The reaction O-H* + YCp3 → O-Y(C5H5)2* + CpH (first ligand exchange) on hydroxylated α-cristobalite SiO₂(101) with 4.9 single silanols per nm² (lateral cell area of 1.63 nm²) was studied in ωB97M-V//r2SCAN+rVV10 (remark: r2SCAN+rVV10 missed its lab check on barriers), where its activation barrier (from the adsorbed state) equals 0.86 eV, its transition-state energy (relative to the separated reactants) equals -0.67 eV, its reverse barrier (from the adsorbed products) equals 0.83 eV and its overall barrier (largest rise from any state to a later one, desorption included) equals 0.86 eV.
Within r2SCAN+rVV10, the etch step (*Si)GeH2Cl → *SiH + GeHCl(g) (GeHCl leaving) on Si(111) surface with each topmost Si atom bonded to one H atom (1.15 nm² slab model) (remark: this method missed its lab check on barriers; a lower path may exist; the products lie above the transition state; the saddle covers only part of the step) is found to have an activation barrier of 1.45 eV and an overall barrier (largest rise from any state to a later one, desorption included) of 1.68 eV.
Within r2SCAN+rVV10, the reaction SiH3CH3(g) → SiH2CH3* + H* (dissociative adsorption) at the two atoms of one dimer (bare Ge and bare Ge) on clean Si(001)-(2×1) with the top three layers replaced by Ge (lateral cell area of 2.36 nm²) (remark: this method missed its lab check on barriers) is found to have an activation barrier (from the adsorbed state) of 0.63 eV, a transition-state energy (relative to the separated reactants) of 0.16 eV, a reverse barrier of 1.76 eV and an overall barrier (largest rise from any state to a later one) of 0.63 eV.
The reaction C5H13O3Si* + H* → C5H14O3Si at a full inhibitor layer of trimethoxy(propyl)silane (bound by Si(nPr)(OMe)3 + H* → SiC5H13O2* + CH4O; 1.6 per nm²) on amorphous Ta2O5 with 4.7 OH per nm² (1.27 nm² cell) was studied in r2SCAN+rVV10 (remark: this method missed its lab check on layers' densities and losses; a higher saddle may lie on the way; one patch of a glass that a learned potential made; other bonds change too; the slab has a lower form), where its activation barrier equals 1.41 eV.
The reaction O-H* + BuCCH → O-(BuCCH·H)* (BuCCH = 1-hexyne) on amorphous HfO₂ film surface with an areal OH density of 6.7/nm² (slab cell with a surface area of 1.19 nm²) was studied in ωB97M-V//r2SCAN+rVV10 (remark: r2SCAN+rVV10 missed its lab check on barriers; a lower path may exist; one patch of a glass that a learned potential made), where its activation barrier (from the adsorbed state) equals 1.86 eV and its transition-state energy (relative to the separated reactants) equals 0.82 eV.
Within ωB97M-V//r2SCAN+rVV10, the etch step (*N)SiF3 + *Si-F → *N-*Si + SiF4(g), where the two that stay were already bonded before the step (SiF4 leaving, with a neighbour's F; once the site has reacted with 2 HF) on β-Si₃N₄(0001) (θ_F = 6.0 nm⁻², θ_NH = 6.0 nm⁻²) (A = 1.50 nm² per surface cell) (remark: r2SCAN+rVV10 missed its lab check on barriers; a higher saddle may lie on the way; the saddle covers only part of the step) is found to have an activation barrier of 2.79 eV and an overall barrier (largest rise from any state to a later one, desorption included) of 3.27 eV.
The reaction MoOF4 → MoOF3* + F* on model native oxide of Mo: a-MoO₃, 4.1 OH nm⁻² (slab cell with a surface area of 1.46 nm²) was studied in HSE06-D3(BJ)//r2SCAN+rVV10 (remark: r2SCAN+rVV10 missed its lab check on barriers; from a constrained structure, not a true saddle; one patch of a glass that a learned potential made), where its activation barrier (from the adsorbed state) equals 1.18 eV and its transition-state energy (relative to the separated reactants) equals 0.32 eV.
The etch step (*Ge)2GeF2 + H2O(g) → (*Ge)GeF2(OH) + *GeH (H2O breaking the Ge-Ge back bond; once the site has reacted with 1 HF) on Ge(100)-(2×1), with one H on each dimer atom (1.28 nm² cell) was studied in HSE06-D3(BJ)//r2SCAN+rVV10 (remark: r2SCAN+rVV10 missed its lab check on barriers), where its activation barrier (from the adsorbed state) equals 1.69 eV, its transition-state energy (relative to the separated reactants) equals 1.37 eV, its reverse barrier equals 1.05 eV and its overall barrier (largest rise from any state to a later one) equals 1.69 eV.
The reaction Mo(CO)6 → MoC6O6* (in which its C bonds to the surface's O) on hydroxylated monoclinic ZrO₂(-111) with 4.5 bridging OH nm⁻² (slab cell with a surface area of 1.33 nm²) was studied in rev-vdW-DF2//r2SCAN+rVV10 (remark: r2SCAN+rVV10 missed its lab check on barriers), where its activation barrier (from the adsorbed state) equals 0.87 eV and its transition-state energy (relative to the separated reactants) equals 0.37 eV.
The reaction aniline → NHPh* + H* (by N-H scission, with the H going to the surface's N) on pristine TiN(100) (slab cell with a surface area of 1.16 nm²) was studied in r2SCAN+rVV10 (remark: this method missed its lab check on barriers), where its activation barrier (from the adsorbed state) equals 0.86 eV and its transition-state energy (relative to the separated reactants) equals -0.49 eV.
Within rev-vdW-DF2//r2SCAN+rVV10, the ligand transfer F* + AlCl(CH3)2 → CH3* + AlFCl(CH3), which hands CH3 to a top Zn atom (originally bonded to 4 F and 1 O) on surface-fluorinated wurtzite ZnO(10-10), θ(F) = 11.9 nm⁻² (A = 1.34 nm² per surface cell) (remark: r2SCAN+rVV10 missed its lab check on barriers; a higher saddle may lie on the way; a lower path may exist; the surface is metastable, as it has a lower form) is found to have an activation barrier (from the adsorbed state) of 0.99 eV, a transition-state energy (relative to the separated reactants) of -0.70 eV, a reverse barrier (from the adsorbed products) of 1.31 eV and an overall barrier (largest rise from any state to a later one, desorption included) of 1.58 eV.
Within r2SCAN+rVV10, the etch step *Ti + *OH + HF(g) + H2O(g) → *Ti-F + H2O(g) + H2O(g) (HF turning OH into H2O, with H2O as the proton's relay) on hydroxylated anatase TiO₂(001), with 4.7 terminal OH per nm² (A = 1.28 nm² per surface cell) (remark: not checked against measurements) is found to have an activation barrier (from the adsorbed state) of 0.48 eV and a transition-state energy (relative to the separated reactants) of -1.08 eV.
Within r2SCAN+rVV10, the reaction HfCl4 → HfCl3* + Cl* on clean ruthenium (0001) surface (slab cell with a surface area of 1.01 nm²) (remark: this method missed its lab check on barriers; the saddle may be that of another motion) is found to have an activation barrier (from the adsorbed state) of 0.10 eV and a transition-state energy (relative to the separated reactants) of -2.82 eV.
The reaction SiMe(NMe2)3 → SiMe(NMe2)2* + NMe2* (SiMe(NMe2)3 = tris(dimethylamino)(methyl)silane) on amorphous Al₂O₃ film surface with an areal OH density of 7.2/nm² (slab cell with a surface area of 1.11 nm²) was studied in r2SCAN+rVV10 (remark: this method missed its lab check on barriers; a lower path may exist; one patch of a glass that a learned potential made; the slab has a lower form), where its activation barrier (from the adsorbed state) equals 1.73 eV and its transition-state energy (relative to the separated reactants) equals 0.55 eV.
Within rev-vdW-DF2//r2SCAN+rVV10, the reaction Si-H* + RuO4 → Si-(RuO4·H)* on hydrogen-terminated 4H-SiC(0001) surface with one H bonded to each topmost Si (slab cell with a surface area of 0.98 nm²) (remark: r2SCAN+rVV10 missed its lab check on barriers; on the hexagonally stacked one of this polytype's two terraces) is found to have an activation barrier (from the adsorbed state) of 0.45 eV and a transition-state energy (relative to the separated reactants) of 0.22 eV.
Within optB88-vdW//r2SCAN+rVV10, the reaction SiMe3(NMe2) → SiMe3* + NMe2* (SiMe3(NMe2) = (dimethylamino)trimethylsilane) on pristine TiC(100) (slab cell with a surface area of 1.21 nm²) (remark: r2SCAN+rVV10 missed its lab check on barriers) is found to have an activation barrier (from the adsorbed state) of 1.46 eV and a transition-state energy (relative to the separated reactants) of 0.36 eV.
Within ωB97M-V//r2SCAN+rVV10, the ligand transfer F* + SiCl4 → Cl* + SiFCl3, which hands Cl to a top La atom (originally bonded to 9 F; already with 1 Cl in place of as many F) on LaF3(0001) (1.33 nm² cell) (remark: r2SCAN+rVV10 missed its lab check on barriers; other bonds change too; the barrier may be largely the molecule's release from another site) is found to have an activation barrier (from the adsorbed state) of 0.39 eV, a transition-state energy (relative to the separated reactants) of -0.29 eV, a reverse barrier (from the adsorbed products) of 1.03 eV and an overall barrier (largest rise from any state to a later one, desorption included) of 0.68 eV.
Within rev-vdW-DF2//r2SCAN+rVV10, the reaction triazole → C2H3N3* (with its ring open; triazole = 1,2,4-triazole) on clean copper (111) surface (slab cell with a surface area of 0.88 nm²) (remark: r2SCAN+rVV10 missed its lab check on barriers) is found to have an activation barrier (from the adsorbed state) of 1.84 eV and a transition-state energy (relative to the separated reactants) of 1.08 eV.
The reaction Al(CH3)3(g) + H* → Al(CH3)2* + CH4(g) (exchange with a surface group; the molecule's C atom bonds to the surface group's H atom, and the rest of the molecule stays on the surface) at a surface N adatom on H-covered AlN(0001)-(2×2) surface with N adatoms (lateral cell area of 1.00 nm²) was studied in RPBE//r2SCAN+rVV10 (remark: not checked against measurements), where its activation barrier (from an intermediate) equals 1.45 eV, its transition-state energy (relative to the separated reactants) equals 0.86 eV and its reverse barrier (from an intermediate) equals 2.23 eV.
The reaction SiH2* → SiH* + H* (decomposition of an adsorbed fragment; the group's H moves to a surface Si atom that is bonded to its site) bridging neighbouring atoms of two dimers in one row (Si and Si) on otherwise clean Si(001)-2×1 with one P atom occupying the closest equivalent top site that is not bonded to the site (lateral cell area of 2.36 nm²) was studied in HSE06-D3(BJ)//r2SCAN+rVV10 (remark: r2SCAN+rVV10 missed its lab check on barriers), where its activation barrier equals 1.14 eV.